First-principles data

NH4VO3 [Pbcm] by r²SCAN+rVV10 => ⟨V_Bader⟩(N) 14.7 Å^3, ⟨V_Bader⟩(H) 2.4 Å^3, ⟨V_Bader⟩(V) 7.6 Å^3, ⟨V_Bader⟩(O) 16.3 Å^3
CuPd5Te8 [F-43m] by r²SCAN+rVV10 => ⟨V_Bader⟩(Cu) 17.2 Å^3, ⟨V_Bader⟩(Pd) 19.1 Å^3, ⟨V_Bader⟩(Te) 29.4 Å^3